Computed values

At the r2SCAN+rVV10 level, 0.9 HF/nm² adsorbed on hydroxylated monoclinic HfO2(001) with an initial bridging-OH coverage of 7.6 nm⁻² (1.05 nm² surface cell) (remark: from a provisional projection) shows a mean ICOHP of the intact back bonds to Hf before the modification (surface O bonded to 1 H of the added atoms) of -6.67 eV and a mean ICOHP of the intact back bonds to Hf after the modification (surface O bonded to 1 H of the added atoms) of -3.68 eV.